DFT results

Task: estimate the DFT (r2SCAN) result for a neutral N-site vacancy (V_{N}) (site 4 of 5) in ordered In₀.₄Al₀.₆N [R3m, rhombohedral] (40-atom cell, from the pure elements).
Answer: formation energy 4.5 eV

Task: estimate the PET-MAD-S 1.6 (machine-learned potential) result for a neutral Ir-site vacancy (V_{Ir}) in IrYZn [Cmcm, orthorhombic] (36-atom cell, from the pure elements).
Answer: formation energy 1.9 eV

Q: What does DFT (r2SCAN) give for a neutral Ni antisite on the Co site (Ni_{Co}) in CoFe₅MnNi [Immm, orthorhombic] (32-atom cell, from the pure elements)?
A: The formation energy is 0.4 eV.

Task: estimate the DFT-PBEsol result for a neutral P antisite on the Al site (P_{Al}) (site 5 of 5) in Al₅InP₂Sb₄ [P1, triclinic] (36-atom cell, from the pure elements).
Answer: formation energy 1.8 eV

Task: estimate the PET-OMAD-S (machine-learned potential) result for a neutral Au-site vacancy (V_{Au}) (next to 6 Au, 4 Cu and 2 Ga) in Au₆Cu₃Ga₂ [P-1, triclinic] (33-atom cell, from the pure elements).
Answer: formation energy 0.6 eV

Task: estimate the DFT (LDA) result for a neutral native Al interstitial (Alᵢ) in Al₆As₅GaP₂ [Imm2, orthorhombic] (28-atom cell, from the pure elements) (remark: doubtful: it includes the strain energy of another functional's geometry).
Answer: formation energy 2.7 eV

Q: What does SOGGA give for a neutral O vacancy (site 3 of 4) in CaCuW2O8 [P-1] (36-atom cell, from the pure elements) (remark: doubtful: it includes the strain energy of another functional's geometry)?
A: The formation energy is 3.0 eV.

Task: estimate the hybrid DFT (HSE06) result for a neutral Zr-site vacancy (V_{Zr}) (site 1 of 3) in ordered Zr₀.₈₇₅Ti₀.₁₂₅N [P4/mmm, tetragonal] (32-atom cell, from the pure elements) (remark: doubtful: it includes the strain energy of another functional's geometry).
Answer: formation energy 3.3 eV

Q: What does DFT-PBEsol give for a neutral P vacancy (site 1 of 4) in PbP2O6 [P21/c] (72-atom cell, from the pure elements)?
A: The formation energy is 10.1 eV.

Task: estimate the r2SCAN+D3(BJ)-ATM result for a neutral F interstitial (Fᵢ) in CdSeTe₅Zn₅ [P3m1, trigonal] (36-atom cell, from the pure elements).
Answer: formation energy -2.1 eV

Q: What does r2SCAN+D3(BJ) give for a neutral Bi-on-Se antisite (next to 6 Ba) in Ba2Bi2Se5 [P-3m1] (36-atom cell, from the pure elements)?
A: The formation energy is 4.0 eV.

Task: estimate the hybrid DFT (HSE06) result for a neutral Hf antisite on the Sc site (Hf_{Sc}) in HfPt₆Sc [P4/mmm, tetragonal] (32-atom cell, from the pure elements) (remark: doubtful: it includes the strain energy of another functional's geometry).
Answer: formation energy -0.3 eV

Q: What does hybrid DFT (HSE06) give for a neutral P antisite on the As site (P_{As}) (site 2 of 5) in Al₂As₅Ga₆P₃ [Pm, monoclinic] (32-atom cell, from the pure elements) (remark: doubtful: it includes the strain energy of another functional's geometry)?
A: The formation energy is -0.1 eV.

Task: estimate the PET-OMat-S (machine-learned potential) result for a neutral N interstitial in CaF2 [Pnma] (48-atom cell, Ca-rich).
Answer: formation energy 6.4 eV

Task: estimate the DFT-PBEsol result for a neutral native H interstitial (Hᵢ) in Cs₅F₄H [I4/m, tetragonal] (30-atom cell, from the pure elements).
Answer: formation energy 1.2 eV

Task: estimate the DFT (LDA) result for a neutral Cl-site vacancy (V_{Cl}) (4-fold site) in Cl₆KNa₂Sb [R3, rhombohedral] (30-atom cell, from the pure elements) (remark: doubtful: it includes the strain energy of another functional's geometry).
Answer: formation energy 3.4 eV

Q: What does r2SCAN+rVV10 give for a neutral La antisite on the Ca site (La_{Ca}) (next to 12 Ca) in Ca₃La₂ [R-3m, rhombohedral] (35-atom cell, Ca-rich)?
A: The formation energy is 0.4 eV.

Task: estimate the r2SCAN-L result for a neutral Ti-site vacancy (V_{Ti}) (site 2 of 2) in LaNaO₆Ti₂ [R3, rhombohedral] (40-atom cell, from the pure elements) (remark: doubtful: the cell isn't fully relaxed).
Answer: formation energy 14.9 eV

Task: estimate the DFT (r2SCAN) result for a neutral Zn-site vacancy (V_{Zn}) (12-fold site) in LaPt₄Zn₆ [P-6m2, hexagonal] (33-atom cell, from the pure elements) (remark: doubtful).
Answer: formation energy 1.6 eV

Task: estimate the DFT (r2SCAN) result for a neutral P-site vacancy (V_{P}) (6-fold site) in Co₆FeP₄ [P-6m2, hexagonal] (33-atom cell, from the pure elements) (remark: not the ground state; doubtful: it includes the strain energy of another functional's geometry).
Answer: formation energy 2.3 eV

Q: What does MACE-MPA-0 (machine-learned potential) give for a neutral Ge-site vacancy (V_{Ge}) in Ge₃Ta₂Ti₃ [P6₃/mcm, hexagonal] (32-atom cell, from the pure elements)?
A: The formation energy is 3.5 eV.

Task: estimate the DFT-PBEsol result for a neutral native Sr interstitial (Srᵢ) in Al₇SiSr₂ [P-4m2, tetragonal] (40-atom cell, from the pure elements).
Answer: formation energy 3.5 eV

Task: estimate the r2SCAN+SOC result for a neutral Ta antisite on the Nb site (Ta_{Nb}) in ordered Ta₁.₆Nb₀.₄C [P-1, triclinic] (30-atom cell, from the pure elements) (remark: doubtful: it includes the strain energy of another functional's geometry).
Answer: formation energy -0.2 eV

Q: What does DFT (r2SCAN) give for a neutral Sn-site vacancy (V_{Sn}) in O₄SnSr₂ [Pbam, orthorhombic] (28-atom cell, from the pure elements)?
A: The formation energy is 10.8 eV.